{"compound": "iridium monoboride (IrB)", "space_group": "#194", "method": "HSE06", "minimum optical phonon frequency ω_min at the Γ point (imaginary modes negative) [cm⁻¹]": 160.9}
{"compound": "orthorhombic copper metagermanate", "system": "under biaxial strain of +0.5% in the (001) plane", "method": "r²SCAN+D3(BJ)", "remark": "not the ground state", "total magnetic moment per atom [μ_B/atom]": 0.20}